DFT results

Formula	Space group	Case	Method	Remark	Result
electron-induced dipolar dissociation of gaseous Mg(SiH3)2 into Mg(SiH3)⁺ and SiH3⁻	-	-	ωB97M-V//ωB97X-D3(BJ)	not checked against measurements	thermochemical reaction threshold ΔE(0 K) 7.48 eV
cerium-doped tetragonal-phase HfO2 (P42/nmc), doping level 25% of cation sites	-	stress-free, one quasi-random Hf24Ce8O64 cell	LDA	the same calculation in r2SCAN+rVV10 missed its lab check; the cell is held, and may deform if free; linear only in small fields; functionals disagree widely	tr(ε^S)/3 (static, relative) 48.4; lowest principal clamped static permittivity ε^S 25.5; middle eigenvalue of the static dielectric tensor at fixed strain 50.6; largest principal low-frequency dielectric constant, clamped (fixed strain) 69.1
the gas-phase reaction Hf(NMe2)4(OH2) → Hf(NMe2)4 + H2O	-	-	r2SCAN-D4//PBE0-D3(BJ)	not checked against measurements; a species has a lower, rearranged form	BDE_298 31.2 kJ/mol
InGaZnO4 quenched into the amorphous state at 3 K ps⁻¹	-	In atom (with a share of the trapped electrons; neighbours O at 2.16, 2.22, 2.24, 2.27 and 2.36 Å; nearest metal Ga at 2.76 Å; 4.39 Å from the defect) at interstitial H (charge -1; as a hydroxyl; nearest metals Zn at 2.3 Å, Zn at 2.5 Å, In at 2.6 Å, In at 2.6 Å and Ga at 3.0 Å)	LAK ΔSCF on r2SCAN geometries	not checked against measurements; a learned potential made the glass; it may ionize in a larger cell; metals trap two of the electrons, and in HSE06 such forms are almost never as stable as charge +1; without the cell's charged background, about 0.2 eV higher per unit of positive charge	ΔBE(In 3d) relative to the In mean in the defect-free film -1.07 eV
Si_Te defect in a free-standing 2H-MoTe2 monolayer	-	-	rev-vdW-DF2	a lower bound, as the guest's own compounds aren't counted; not checked against measurements	formation energy of the neutral defect under Mo-rich conditions, with μ_Si referenced to diamond-structure Si 1.18 eV; formation energy of the neutral defect under Te-rich conditions, with μ_Si referenced to diamond-structure Si 1.44 eV
4H-carborundum	-	B_Si–H_i pair, 4H polytype, charge 0, C3v symmetry, local vibrational mode: the 2nd highest of 3, in a phonon gap	r2SCAN	its lab check passed, but had no case like this	deuterium isotopic shift Δν in the harmonic approximation (D substituted for the defect H) -11.3 cm⁻¹; harmonic frequency ratio r = ω(H)/ω(D) for deuterium substitution of the defect's hydrogen 1.017; change in harmonic wavenumber when the defect's boron-11 atom is replaced by boron-10 3.9 cm⁻¹; change in harmonic vibrational frequency when carbon-13 replaces one carbon-12 atom 1.09 Å from the defect's hydrogen -11.6 cm⁻¹
bare Cu(111)	-	RuO4 adsorbed on a full inhibitor layer of ethanethiol (bound by EtSH → C2H5S* + ½ H2; 6.1 per nm²), less one molecule per cell,, 1.48 nm² cell	optB88-vdW//r2SCAN+rVV10	not checked against measurements; the inhibitors move aside, over an unknown barrier	E_ads of the molecule (negative = bound) -2.48 eV
gaseous cyclohexanone	-	-	ωB97M-V//ωB97X-D3(BJ)	-	O(2p) character of the hole left by vertical ionisation 64 %; C(2p) character of the hole left by vertical ionisation 27 %; H(1s) character of the hole left by vertical ionisation 5 %; rms radius of the orbital vacated by ionization without geometry relaxation 1.6 angstrom
a-InGaZnO (In:Ga:Zn = 2:2:1)	-	Zn atom (bonded to 4 O at 1.91 to 2.08 Å) (the 3rd highest in coupling of 3 such), defect-free, quenched sample 1	HSE06 on r2SCAN geometries	such values missed their lab check; a learned potential made the glass	⁶⁷Zn quadrupole coupling C_Q (eQV_zz/h) -24.0 MHz
Zr(CH2)(CH3)Cp2 adsorbed on Si-terminated ZrSi2(021) (axes c < a < b)	-	-	r2SCAN+rVV10//rev-vdW-DF2	the same calculation in rev-vdW-DF2 missed its lab check	formation energy relative to Zr(s), CH4(g) and H2(g) 10.44 eV
cubic gallium(III) antimonide	-	F_Sb, neutral, F relaxed off the site, like an interstitial beside a vacancy	PBEsol (partly with r2SCAN force constants) + T-matrix and Boltzmann transport	the same calculation in r2SCAN missed its lab check; from a small supercell, whose images affect the defect strongly; the host's gap nearly or wholly closes in this functional; sensitive to a small gap between the defect's levels	defect concentration for a 10% reduction in lattice thermal conductivity at 300 K 2.1e+18 cm^-3; defect concentration for a 50% reduction in lattice thermal conductivity at 300 K 3.7e+19 cm^-3
bare (110) face of molybdenum	-	reaction C2F3O* → CF3* + CO* at a full inhibitor layer of CF3COOH (bound by CF3COOH → C2OF3* + O* + ½ H2; 3.9 per nm²), 1.54 nm² cell	r2SCAN+rVV10	this method missed its lab check on layers' densities and losses; the products may lie far above their lowest places	reaction energy excluding product desorption 1.37 eV
AlH(N(CH3)3)* → AlH* + N(CH3)3* on Al/Ni-terminated NiAl(110)	-	-	rev-vdW-DF2	-	transition-state Al–N bond length for the bond being broken 3.53 angstrom; abs(ν_imag) at the TS, rigid slab 49 cm⁻¹; transition-state net Bader charge of the adsorbate 0.77 e; zero-point vibrational energy correction to the forward reaction barrier -0.06 eV
regular Al-O bond near the interface of amorphous Al2O3 on bixbyite In2O3(001)	-	0.4 Å into the amorphous Al2O3 from interface 1, total charge 0, reaction: Al-O + H2 → Al-H + H-O	r2SCAN + harmonic transition-state theory	one path at one site in one model; the bonds that change differ from those named; only H's modes are counted, with one too many at the saddle; no tunnelling; not checked against measurements	factor by which the forward reaction is faster with hydrogen than with deuterium at 125 °C 1.5; factor by which the forward reaction is faster with hydrogen than with deuterium at 400 °C 1.4
ZnEt2 adsorbed on bare NiSi(010), in the setting Pnma, whose b is the shortest axis	-	coverage 0.44 per nm², reacted: split into ZnC2H5 (on Ni and Si) and C2H5 (on Si), 1 Zn-C bond opened	vdW-DF2	not checked against measurements; the thin slab distorts; the surface is metastable, as it has a lower form; other products may be lower	adsorption energy with surface reaction, referenced to the gas-phase molecule (exothermic negative) -1.85 eV
hydroxylated α-cristobalite SiO2(101) (single silanols, 4.9 OH/nm²)	-	O atom (in H3OSi; bonded to H and Si; accepting an H bond from O, donating an H bond to O) of the adsorbed product of the step O-SiH2I* + H2O → O-SiH2(OH)* + HI (earlier: SiH2I2 binds at O-H and loses I as HI), coverage 0.61 per nm²	PBEsol ΔSCF on r2SCAN+rVV10 geometries	its lab check passed, but had no case like this; the product may have lower forms	O 1s core-electron binding energy (CEBE) from the adsorbate-free substrate's vacuum level on a scale anchored to one measured line 538.40 eV; binding energy offset of the oxygen 1s photoemission peak from the substrate's own peak 0.46 eV
wurtzite AlN with B on 8.33% of the cation sites	-	stress-free, one quasi-random Al44B4N48 cell, uniform polarization reversal through the layered hexagonal structure	r2SCAN	-	half the switched polarization along c 138.6 μC cm⁻²
Al3Sc	Pm-3m	free-standing 1.02 nm thick (100) film, 5 atomic layers, both faces Al-terminated, 300 K, current along [011]	PBEsol on rescaled r2SCAN geometries	not checked against measurements	ballistic conductance per width G/W at -0.2 eV relative to the Fermi level 6.82 G₀/nm; ballistic conductance per width G/W at -0.1 eV relative to the Fermi level 5.89 G₀/nm; ballistic conductance per width G/W at +0.1 eV relative to the Fermi level 8.31 G₀/nm; ballistic conductance per width G/W at +0.2 eV relative to the Fermi level 8.92 G₀/nm
cerium-doped tetragonal-phase ZrO2 (P42/nmc), doping level 12.5% of cation sites	-	clamped to the polar phase's (001) plane at +2% biaxial strain, in its own lowest orientation, one quasi-random Zr28Ce4O64 cell	r2SCAN+rVV10	the tetragonal cell is distorted, and is tetragonal only on average	average Bader charge of Ce 2.41 e; average Bader charge of Zr 2.68 e; average Bader charge of O -1.32 e
one tantalum atom on an unsupported, defect-free monolayer of 1H-TaS2	-	where it lands, in a periodic sheet of 48 atoms	rev-vdW-DF2	-	work function Φ from the vacuum level on the atom's side 5.27 eV
gas-phase ion-pair formation e⁻ + nPrSH → CH2CH2SH⁺ (rearranged) + CH3⁻ + e⁻	-	parent molecule: 1-propanethiol	B2GP-PLYP-D3(BJ)//ωB97X-D3(BJ)	not checked against measurements	thermochemical reaction threshold ΔE(0 K) 10.40 eV
baddeleyite-type hafnium oxide	-	substitutional technetium on the hafnium site, ground-state configuration in each charge state	HSE06	the supercell may bias an open shell's anisotropy; not checked against measurements	shift of the defect formation energy on -1.5% hydrostatic volume change, q = +1, Fermi level pinned at the valence band maximum -122 meV; shift of the defect formation energy on +1.5% hydrostatic volume change, q = +1, Fermi level pinned at the valence band maximum 109 meV; formation energy at -2% (001) biaxial strain relative to the unstrained crystal, charge state +1, Fermi level at the valence band maximum -299 meV; formation energy at +2% (001) biaxial strain relative to the unstrained crystal, charge state +1, Fermi level at the valence band maximum 183 meV; strain-induced shift in formation energy for charge state q = +1 with EF at the valence band maximum, uniaxial stress along [100], ε = -1% -60 meV; strain-induced shift in formation energy for charge state q = +1 with EF at the valence band maximum, uniaxial stress along [100], ε = +1% 59 meV
reactant complex of the gas-phase reaction Si(CH3)3(NHSi(CH3)3) + Si(OH)(CH3)(OSiH3)2 → Si(CH3)(OSiH3)2(OSi(CH3)3) + Si(CH3)3(NH2)	-	singlet; second reactant: a molecular model of a silanol beside a methyl; surface modeled: a low-k organosilicate	PBE0-D3(BJ)//ωB97X-D3(BJ)	not checked against measurements	298 K enthalpy referenced to the isolated reactants -46.8 kJ/mol
gaseous SiHMe(OEt)	-	name: ethoxohydrido(methyl)silicon	ωB97M-V//ωB97X-D3(BJ)	-	rms radius of the orbital vacated by ionization without geometry relaxation 1.7 angstrom